DFT results

With DFT-r2SCAN, we obtain for a (100)-oriented surface of Be2PN3 (Cmc21, orthorhombic) (terminated by Be over N) a theoretical electronic band gap of the surface of 5.20 eV. Calculations on the Te vacancy (V(Te)) in Al2CuAgTe4 (I-42m, tetragonal) (at the chemical potential limit most favorable to the defect) with r2SCAN+rVV10 with HSE06 band edges yield a formation energy for EF in the middle of the band gap of 2.14 eV. With r2SCAN with HSE06 band edges, we obtain for a Ga-on-Se antisite defect (Ga(Se)) in chalcopyrite AGSe (remark: further charges may be stable) a number of unpaired spins in charge state +3 of 0.00, a number of unpaired spins in charge state +1 of 0.00, a number of unpaired spins in charge state 0 of 1 and a number of unpaired spins in charge state -1 of 0.00. Calculations on the (103) surface of Sc4BBi2 (I4/mmm) (ending in half a plane of Sc over Sc and Bi) with DFT-r2SCAN yield a surface energy of 1.19 J/m^2.